First-principles data

r2SCAN gives B6 Mo1 Os1 Re1 (Ama2) a density of 10.84 g/cc, an E_compound − E_competing phases of 3 meV/atom, an atomisation energy per atom of 6.90 eV/atom and a density of states at the Fermi energy of 0.20 per eV per atom.